DFT results

Calculations on HfAu5Al4 [P4/mmm] with LDA (VWN) yield a N(E) within ~0.2 eV of E$_F$ of 0.418 states/eV per atom.
With r2SCAN, we obtain for Ti$_2$ZnNi$_3$Al$_2$ [P-4m2, #115] a V/N of 13.0 Å^3/atom.
With PBEsol, we obtain for ZrTa$_3$C$_4$ [I4/mmm, #139] a N(E) within ~0.2 eV of E$_F$ of 0.294 states/eV per atom, a G$_{Hill}$ of 218.8 GPa, a VRH Young's modulus of 533.8 GPa, an elastic stiffness c11 of 702.5 GPa, an elastic stiffness c12 of 126.6 GPa and an elastic stiffness c13 of 122.7 GPa.
With PBEsol, we obtain for Ba2MnH7 [Cm] an E$_{form}$ of -0.43 eV atom⁻¹.
Calculations on W$_3$SnS$_7$Se [P3m1, #156] with r2SCAN+D3(BJ) yield a V/N of 19.3 Å^3/atom.
With PBEsol, we obtain for Ca$_2$MgNSb [P4/mmm, #123] an E$_{form}$ of -1.02 eV atom⁻¹.
With PBEsol, we obtain for CuScW$_2$O$_8$ [C2/c, #15] a V/N of 11.2 Å^3/atom.
With r2SCAN, we obtain for Rb4NbO4 [C2/m] a mass density of 3.964 g/cm^3, an average nearest-neighbor distance of 2.342 Å, a unit-cell parameter a of 10.02 Å, a unit cell dimension b of 6.623 Å, a cell parameter along the c axis of 6.639 Å and an angle β between the conventional lattice vectors a and c of 108.5 deg.
Calculations on InAuAs$_2$ [P2/m, #10] with HSE03 yield a N(E) within ~0.2 eV of E$_F$ of 0.321 states/eV per atom.
With LDA, we obtain for ordered Si$_{0.25}$Ge$_{0.75}$N [Pm, #6] a direction-averaged optical dielectric constant of 6.095 and a n$_∞$ (orientational average) of 2.469.
Calculations on rutile SnO$_2$ [P4$_2$/mnm, #136] (ε_[100] = +1.2%, uniaxial) with r2SCAN yield a calculated E$_g$^dir of 1.748 eV. As measured, unstrained SnO2 (rutile, P42/mnm) has a band gap of 3.5 eV.
Calculations on AuSn$_2$ [R-3m, #166] with r2SCAN yield a N(E) within ~0.2 eV of E$_F$ of 0.482 states/eV per atom and an average electron speed at the Fermi level of 9.821 10⁵ m/s.
With PBEsol, we obtain for YSc$_3$C$_2$Te$_2$ [P3m1, #156] a N(E) within ~0.2 eV of E$_F$ of 0.304 states/eV per atom, a G$_{Hill}$ of 61.17 GPa, a VRH Young's modulus of 153.4 GPa, an elastic stiffness c11 of 168.7 GPa, an elastic stiffness c12 of 56.50 GPa and an elastic stiffness c13 of 75.97 GPa.
Calculations on CaYIr$_2$Ga [Imm2, #44] with PET-MAD-S 1.6 (machine-learned potential) yield a G$_{Hill}$ of 43.99 GPa, a VRH Young's modulus of 116.4 GPa, a Voigt-Reuss-Hill Poisson ratio ν$_{VRH}$ of 0.323, a polycrystalline longitudinal sound velocity of 4.186 km s⁻¹, an isotropic aggregate V$_S$ of 2.141 km s⁻¹ and a θ$_D$^el of 262.3 K.
With optB88-vdW, we obtain for HgTl$_2$PbBr$_4$ [C2/m, #12] an E$_{form}$ of -1.03 eV atom⁻¹.
Calculations on NaAg$_3$Br$_3$I [P4/mmm, #123] with r2SCAN yield an E$_{form}$ of -0.82 eV atom⁻¹.
Calculations on CuMoO$_4$-III [P-1, #2] ((010) plane strained biaxially by -3%) with PET-OMat-S (machine-learned potential) (remark: not the ground state) yield a total energy per atom referenced to zero strain of 11.35 meV/atom and a half-trace of the in-plane stress tensor (compression negative) of -5.428 GPa.
With SOGGA, we obtain for CuIn$_2$BiSe$_2$ [I-4m2, #119] an E$_{form}$ of -0.14 eV atom⁻¹.
Calculations on Mg$_2$Pb$_2$SnS$_5$ [R3m, #160] (ε_[0001] = +1.2%, uniaxial) with MACE-MPA-0 (machine-learned potential) yield a V/N of 23.0 Å^3/atom.
Calculations on WPt3 [Pm-3m] with r2SCAN yield a N(E) within ~0.2 eV of E$_F$ of 1.530 states/eV per atom and an average electron speed at the Fermi level of 2.935 10⁵ m/s.
With PBEsol, we obtain for Ca$_6$ZrSe$_8$ [Fm-3m, #225] an ε$_s$ of 13.8.
With PET-OMAD-S (machine-learned potential), we obtain for SrCa4CdTe6 [C2/m] a V/N of 31.3 Å^3/atom.
With PBEsol, we obtain for Rb$_2$MgI$_3$Cl [Immm, #71] a direction-averaged optical dielectric constant of 3.326 and a n$_∞$ (orientational average) of 1.824.
With HSEsol, we obtain for MgZrZn [P4/nmm, #129] a N(E) within ~0.4 eV of E$_F$ of 0.449 states/eV per atom.